First-principles data

cubic aluminum arsenide (space group F-43m, cubic) (under a constant hydrostatic pressure of 8 GPa, in tension along [100], other stresses relaxed, stress and strain counted from the hydrostatic state) was studied in DFT (r2SCAN) (remark: past the first instability in r2SCAN), where its volume change (at 22.5% tensile strain) equals 8.2 %, its volume change (at 25% tensile strain) equals 9.5 %, its volume change (at 27.5% tensile strain) equals 10.8 %, its volume change (at 30% tensile strain) equals 11.1 %, its volume change (at 32.5% tensile strain) equals 10.8 % and its volume change (at 35% tensile strain) equals 8.7 %. hexagonal aluminum nitride (space group P63mc, hexagonal) (wurtzite structure, in compression along [2-1-10], other stresses relaxed) was studied in DFT (r2SCAN) (remark: past the first instability in r2SCAN), where its volume change (at 14% compressive strain) equals -9.1 %. cubic hafnium mononitride (space group Fm-3m, cubic) (in tension along [111], other stresses relaxed) was studied in DFT (r2SCAN), where its volume change (at 15% tensile strain) equals 7.4 % and its volume change (at 17.5% tensile strain) equals 9.1 %. hexagonal zinc sulphide (space group P63mc, hexagonal) (wurtzite structure, in tension along [0001], other stresses relaxed) was studied in DFT (r2SCAN), where its volume change (at 13.3% tensile strain) equals 9.1 % and its volume change (at 15% tensile strain) equals 11.1 %. Within DFT (r2SCAN), an ordered alloy with Al substituting for 1 of 16 Ru atoms in ruthenium metal (space group P63/mmc, hexagonal) (neutral Ru15Al cell of symmetry P-6m2, in tension along [0001], other stresses relaxed) (remark: run without spin, though a magnetic state lies lower at the highest stress) is found to have a volume change (at 15% tensile strain) of 8.5 % and a volume change (at 17.5% tensile strain) of 10.0 %. Within DFT (r2SCAN), cubic nickel disilicide (space group Fm-3m, cubic) (fluorite-type structure, in shear on (111) along [11-2], other stresses relaxed) is found to have a volume change (at 1.4% shear strain) of 0.0 %, a volume change (at 3.5% shear strain) of 0.0 %, a volume change (at 7% shear strain) of 0.0 %, a volume change (at 10.5% shear strain) of 0.0 %, a volume change (at 14% shear strain) of 0.3 % and a volume change (at 17.5% shear strain) of 0.8 %. cubic barium fluoride (space group Fm-3m, cubic) (fluorite-type structure, in shear on (001) along [110], other stresses relaxed) was studied in DFT (r2SCAN), where its volume change (at 1.4% shear strain) equals 0.0 %, its volume change (at 3.5% shear strain) equals 0.0 %, its volume change (at 7% shear strain) equals 0.0 %, its volume change (at 10.5% shear strain) equals 0.1 %, its volume change (at 14% shear strain) equals 0.1 % and its volume change (at 17.5% shear strain) equals 0.2 %. cubic CuZn (space group Pm-3m, cubic) (in tension along [100], other stresses relaxed) was studied in DFT (r2SCAN), where its volume change (at 7.5% tensile strain) equals 0.1 %. Ni2Si (space group Pnma) (Co2Si-type structure, axes b < a < c, in tension along [001], other stresses relaxed) was studied in DFT (r2SCAN), where its volume change (at 1% tensile strain) equals 0.3 %, its volume change (at 2.5% tensile strain) equals 0.8 %, its volume change (at 5% tensile strain) equals 1.5 %, its volume change (at 7.5% tensile strain) equals 2.2 %, its volume change (at 10% tensile strain) equals 3.0 % and its volume change (at 12.5% tensile strain) equals 3.9 %. hexagonal silicon (space group P63/mmc, hexagonal) (hexagonal-diamond structure, in shear on (10-10) along [-12-10], other stresses relaxed) was studied in DFT (r2SCAN), where its volume change (at 21% shear strain) equals -1.5 %, its volume change (at 24.5% shear strain) equals -2.2 %, its volume change (at 28% shear strain) equals -3.0 % and its volume change (at 31.5% shear strain) equals -4.1 %. Within DFT (r2SCAN), tetragonal dititanium nitride (space group P42/mnm, tetragonal) (anti-rutile-type structure, in tension along [100], other stresses relaxed) is found to have a volume change (at 1% tensile strain) of 0.3 %, a volume change (at 2.5% tensile strain) of 0.6 %, a volume change (at 5% tensile strain) of 1.4 %, a volume change (at 7.5% tensile strain) of 2.3 %, a volume change (at 10% tensile strain) of 3.3 % and a volume change (at 12.5% tensile strain) of 4.5 %. Within DFT (r2SCAN), orthorhombic palladium monosilicide (space group Pnma, orthorhombic) (MnP-type structure, axes b < a < c, in shear on (010) along [100], other stresses relaxed) is found to have a volume change (at 1.4% shear strain) of 0.0 %, a volume change (at 3.5% shear strain) of 0.1 %, a volume change (at 7% shear strain) of 0.5 %, a volume change (at 10.5% shear strain) of 1.0 %, a volume change (at 14% shear strain) of 1.7 % and a volume change (at 17.5% shear strain) of 2.5 %. TiSi2 (space group P6222) (C40 structure, in shear on (0001) along [01-10], other stresses relaxed) was studied in DFT (r2SCAN), where its volume change (at 1.4% shear strain) equals 0.0 %, its volume change (at 3.5% shear strain) equals 0.0 %, its volume change (at 7% shear strain) equals 0.0 %, its volume change (at 10.5% shear strain) equals 0.0 %, its volume change (at 14% shear strain) equals -0.1 % and its volume change (at 17.5% shear strain) equals -0.1 %. Within DFT (r2SCAN), cubic silicon carbide (space group F-43m, cubic) (in tension along [221], other stresses relaxed) is found to have a volume change (at 15% tensile strain) of 11.9 %, a volume change (at 17.5% tensile strain) of 14.1 %, a volume change (at 18.1% tensile strain) of 14.7 %, a volume change (at 18.8% tensile strain) of 15.3 % and a volume change (at 20% tensile strain) of 16.5 %. Os (space group P63/mmc) (in tension along [2-1-10], other stresses relaxed) was studied in DFT (r2SCAN), where its volume change (at 1% tensile strain) equals 0.6 %, its volume change (at 2.5% tensile strain) equals 1.4 %, its volume change (at 5% tensile strain) equals 2.7 %, its volume change (at 7.5% tensile strain) equals 3.9 %, its volume change (at 10% tensile strain) equals 5.0 % and its volume change (at 12.5% tensile strain) equals 5.8 %. Within DFT (r2SCAN), cubic zirconium mononitride (space group Fm-3m, cubic) (in biaxial tension in (111), equal strains in the plane, free along its normal) (remark: past the first instability in r2SCAN) is found to have a volume change (at 20% biaxial strain) of -5.8 %. Within DFT (r2SCAN), Ti2AlN (space group P63/mmc) (MAX-phase structure, in tension along [0001], other stresses relaxed) is found to have a volume change (at 1% tensile strain) of 0.6 %, a volume change (at 2.5% tensile strain) of 1.4 %, a volume change (at 5% tensile strain) of 3.1 %, a volume change (at 7.5% tensile strain) of 4.8 %, a volume change (at 10% tensile strain) of 6.7 % and a volume change (at 12.5% tensile strain) of 8.7 %. Within DFT (r2SCAN), cubic niobium mononitride (space group Fm-3m, cubic) (in uniaxial strain normal to (111), lateral lattice held) (remark: in r2SCAN the structure is unstable, or nearly so, even before it's strained) is found to have a volume change (at 1.2% tensile strain) of 1.2 %, a volume change (at 3% tensile strain) of 3.0 %, a volume change (at 6% tensile strain) of 6.0 %, a volume change (at 9% tensile strain) of 9.0 %, a volume change (at 12% tensile strain) of 12.0 % and a volume change (at 15% tensile strain) of 15.0 %. Within DFT (r2SCAN), cubic rhodium aluminide (space group Pm-3m, cubic) (in tension along [100], other stresses relaxed) is found to have a volume change (at 1% tensile strain) of 0.4 %, a volume change (at 2.5% tensile strain) of 0.9 %, a volume change (at 5% tensile strain) of 1.5 %, a volume change (at 7.5% tensile strain) of 2.2 %, a volume change (at 10% tensile strain) of 3.0 % and a volume change (at 12.5% tensile strain) of 3.8 %. Within DFT (r2SCAN), an ordered alloy with Ca on 1 of 16 Mo sites in Mo (space group Im-3m) (neutral Mo15Ca cell of symmetry Pm-3m, in tension along [100], other stresses relaxed) is found to have a volume change (at 1% tensile strain) of 0.5 %, a volume change (at 2.5% tensile strain) of 1.2 %, a volume change (at 5% tensile strain) of 2.5 %, a volume change (at 7.5% tensile strain) of 3.6 %, a volume change (at 10% tensile strain) of 4.6 % and a volume change (at 12.5% tensile strain) of 5.4 %. Within DFT (r2SCAN), orthorhombic hafnium disilicide (space group Cmcm, orthorhombic) (C49 structure, axes c < a < b, in tension along [100], other stresses relaxed) is found to have a volume change (at 1% tensile strain) of 0.4 %, a volume change (at 2.5% tensile strain) of 1.1 %, a volume change (at 5% tensile strain) of 2.2 %, a volume change (at 7.5% tensile strain) of 3.3 % and a volume change (at 10% tensile strain) of 4.5 %. Within DFT (r2SCAN), Cu3Sn (space group Pmmn) (D0a structure, axes b < c < a, in shear on (001) along [010], other stresses relaxed) is found to have a volume change (at 14% shear strain) of 1.0 % and a volume change (at 17.5% shear strain) of 0.3 %. tetragonal iridium dioxide (space group P42/mnm, tetragonal) (rutile-type structure, in shear on (010) along [001], other stresses relaxed) was studied in DFT (r2SCAN) (remark: run without spin, though a magnetic state lies lower at the highest stress), where its volume change (at 1.4% shear strain) equals 0.0 %, its volume change (at 3.5% shear strain) equals 0.0 %, its volume change (at 7% shear strain) equals 0.0 %, its volume change (at 10.5% shear strain) equals -0.1 %, its volume change (at 14% shear strain) equals -0.1 % and its volume change (at 17.5% shear strain) equals -0.1 %. Within DFT (r2SCAN), cubic trimolybdenum silicide (space group Pm-3n, cubic) (Cr3Si-type structure, in shear on (011) along [100], other stresses relaxed) is found to have a volume change (at 21% shear strain) of 1.7 % and a volume change (at 24.5% shear strain) of 2.3 %. Within DFT (r2SCAN), hexagonal indium(III) nitride (space group P63mc, hexagonal) (wurtzite structure, in shear on (0001) along [1-100], other stresses relaxed) is found to have a volume change (at 1.4% shear strain) of 0.0 %, a volume change (at 3.5% shear strain) of 0.0 %, a volume change (at 7% shear strain) of -0.1 %, a volume change (at 10.5% shear strain) of -0.4 %, a volume change (at 14% shear strain) of -0.7 % and a volume change (at 17.5% shear strain) of -1.1 %. Within DFT (r2SCAN), Zr (space group P63/mmc) (in shear on (10-10) along [-12-10], other stresses relaxed) is found to have a volume change (at 8.8% shear strain) of -0.1 %, a volume change (at 9.6% shear strain) of -0.1 %, a volume change (at 10.5% shear strain) of -0.2 % and a volume change (at 14% shear strain) of -0.6 %. cubic boron arsenide (space group F-43m, cubic) (under a constant hydrostatic pressure of 4 GPa, in shear on (111) along [11-2], other stresses relaxed, stress and strain counted from the hydrostatic state) was studied in DFT (r2SCAN), where its volume change (at 21% shear strain) equals -0.3 %, its volume change (at 24.5% shear strain) equals -0.6 %, its volume change (at 28% shear strain) equals -0.9 %, its volume change (at 31.5% shear strain) equals -1.2 %, its volume change (at 35% shear strain) equals -1.6 % and its volume change (at 38.5% shear strain) equals -2.0 %. Within DFT (r2SCAN), cubic table salt (space group Fm-3m, cubic) (in tension along [111], other stresses relaxed) (remark: past the first instability in r2SCAN) is found to have a volume change (at 37.5% tensile strain) of 30.7 %, a volume change (at 40% tensile strain) of 34.0 %, a volume change (at 42.5% tensile strain) of 37.4 %, a volume change (at 45% tensile strain) of 41.2 %, a volume change (at 47.5% tensile strain) of 45.3 % and a volume change (at 50% tensile strain) of 49.4 %. Within DFT (r2SCAN), cubic gallium(III) phosphide (space group F-43m, cubic) (in shear on (111) along [1-10], other stresses relaxed) is found to have a volume change (at 1.4% shear strain) of 0.0 %, a volume change (at 3.5% shear strain) of 0.0 %, a volume change (at 7% shear strain) of -0.1 %, a volume change (at 10.5% shear strain) of -0.2 %, a volume change (at 14% shear strain) of -0.3 % and a volume change (at 17.5% shear strain) of -0.5 %. Within DFT (r2SCAN), cubic indium(III) arsenide (space group F-43m, cubic) (in uniaxial strain normal to (111), lateral lattice held) is found to have a volume change (at 18% tensile strain) of 18.0 %. Within DFT (r2SCAN), PtAl2 (space group Fm-3m) (fluorite-type structure, under a constant hydrostatic tension of 2 GPa, in tension along [100], other stresses relaxed, stress and strain counted from the hydrostatic state) (remark: past the first instability in r2SCAN) is found to have a volume change (at 55% tensile strain) of 20.3 %, a volume change (at 57.5% tensile strain) of 21.8 % and a volume change (at 60% tensile strain) of 23.1 %. cubic scandium trialuminide (space group Pm-3m, cubic) (L12 structure, in compression along [111], other stresses relaxed) was studied in DFT (r2SCAN) (remark: past the first instability in r2SCAN), where its volume change (at 14% compressive strain) equals -6.6 %, its volume change (at 16% compressive strain) equals -6.3 %, its volume change (at 18% compressive strain) equals -5.5 %, its volume change (at 19% compressive strain) equals -5.2 %, its volume change (at 20% compressive strain) equals -4.4 % and its volume change (at 22% compressive strain) equals -0.3 %.